## strontium magnesium zinc germanide SrMgZn2Ge2 [P-3m1], (11-20)-oriented surface, slab thickness = 8.6 Å
r2SCAN+SOC results
remark: doubtful: it includes the strain energy of another functional's geometry
surface energy per unit area: 0.67 J m⁻²